First-principles data

We ran HSE06 on cubic YCu7O12 (Im-3) and found that its computed energy band gap is 0.00 eV.

When rhombohedral Ru2RhNi2Pt5 (R-3m) is calculated with r2SCAN, the D_calc is 16.36 g/cc, the mean distance to the closest neighbouring atom is 2.519 Å, the lattice parameter along the a axis is 4.308 Å, the c-axis lattice parameter is 26.48 Å and the mean first-shell distance at the Pt site is 2.809 Å.

We ran HSE06 on double perovskite LiLa2NbO6 (uniaxial [001] strain of -0.5%) and found that its computed energy band gap is 5.07 eV.

When tetragonal HfCrN (P4/nmm) (+2% strain along [001], no Poisson relaxation) is calculated with PBEsol, the D(E) averaged from about 0.2 eV below to about 0.2 eV above EF is 0.524 states/eV per atom, the E_strained − E_unstrained is 6.225 meV atom⁻¹ and the uniaxial stress σ (positive in tension) is 8.516 GPa.

We ran HSE06 on orthorhombic Nb3W3Mo2 (Cmm2) (uniaxial [100] strain of +2%) and found that its D(E) averaged from about 0.2 eV below to about 0.2 eV above EF is 0.501 states/eV per atom.

We ran B3PW91 on trigonal HgB2C8N8 (P-3m1) and found that its computed Eg (direct) is 6.749 eV.

We ran r2SCAN+rVV10 on tetragonal FeCo4In5 (P4/mmm) and found that its D(E) averaged from about 0.2 eV below to about 0.2 eV above EF is 0.574 states/eV per atom, its near-EF spin polarization is -38.84 % and its largest on-site spin moment is 2.887 Bohr magnetons.

When monoclinic Ca3Ag2AsP3 (Cm) is calculated with r2SCAN, the enthalpy of formation is -0.79 eV atom⁻¹.